{"formula": "dissociative electron ionisation of an isolated MnCl(CO)5 molecule into MnCl(CO)4⁺, neutral CO and 2 outgoing electrons", "xc": "r2SCAN-D4//ωB97X-D3(BJ)", "remark": "not checked against measurements", "thermochemical threshold Eth(0 K) [eV]": 10.39}
{"formula": "gas-phase dissociative electron attachment e⁻ + B(allyl)Me2 → BMe2 + allyl⁻", "xc": "CCSD(T)//ωB97X-D3(BJ)", "remark": "not checked against measurements", "thermochemical threshold Eth(0 K) [eV]": 3.28}
{"formula": "gas-phase dissociative ionization e⁻ + HfEt(NMe2)3 → HfEt(NMe2)2⁺ (rearranged) + NMe2 + 2 e⁻", "xc": "r2SCAN-D4//ωB97X-D3(BJ)", "remark": "not checked against measurements", "thermochemical threshold Eth(0 K) [eV]": 9.28}
{"formula": "dissociative attachment of a free electron to HfOCl (gas phase, products HfCl⁻ and O)", "xc": "CCSD(T)//ωB97X-D3(BJ)", "remark": "not checked against measurements", "thermochemical threshold Eth(0 K) [eV]": 7.07}
{"formula": "gas-phase ion-pair formation e⁻ + TaF5(PMe3) → TaF5⁻ + PMe3⁺ + e⁻", "xc": "r2SCAN-D4//ωB97X-D3(BJ)", "remark": "not checked against measurements", "thermochemical threshold Eth(0 K) [eV]": 7.74}
{"formula": "process e⁻ + Pb(OH)4 → Pb(OH)3 + OH⁻ (dissociative attachment, gas phase)", "xc": "r2SCAN-D4//ωB97X-D3(BJ)", "remark": "not checked against measurements", "thermochemical threshold Eth(0 K) [eV]": 0.63}
{"formula": "process HfCl2(NH2)(g) + e⁻ → HfCl(NH2)(g) + Cl⁺(g) + 2e⁻", "xc": "r2SCAN-D4//ωB97X-D3(BJ)", "remark": "not checked against measurements; the spin-orbit correction may lower a closed shell slightly too much", "thermochemical threshold Eth(0 K) [eV]": 18.53}
{"formula": "the gas-phase dissociative ionization e⁻ + TiCp(NH2) → Ti(NH2) + Cp⁺ + 2 e⁻", "xc": "PBE0-D3(BJ)//ωB97X-D3(BJ)", "remark": "not checked against measurements", "thermochemical threshold Eth(0 K) [eV]": 12.54}
{"formula": "gas-phase dissociative electron attachment e⁻ + AlH2(OEt) → AlH2⁻ + OEt", "xc": "B2GP-PLYP-D3(BJ)//ωB97X-D3(BJ)", "remark": "not checked against measurements; a structure keeps a stray imaginary mode", "thermochemical threshold Eth(0 K) [eV]": 4.03}
{"formula": "the gas-phase dissociative ionization e⁻ + InMe(CF3) → InMe + CF3⁺ + 2 e⁻", "xc": "r2SCAN-D4//ωB97X-D3(BJ)", "remark": "not checked against measurements", "thermochemical threshold Eth(0 K) [eV]": 10.31}
{"formula": "ion-pair production in the gas phase (e + CuF(OH) → CuF⁺ + OH⁻ + e)", "xc": "ωB97M-V//ωB97X-D3(BJ)", "remark": "not checked against measurements", "thermochemical threshold Eth(0 K) [eV]": 11.45}
{"formula": "the gas-phase ion-pair formation e⁻ + TiF4(SMe2) → TiF4⁻ + Me2S⁺ + e⁻", "xc": "r2SCAN-D4//ωB97X-D3(BJ)", "remark": "not checked against measurements", "thermochemical threshold Eth(0 K) [eV]": 7.81}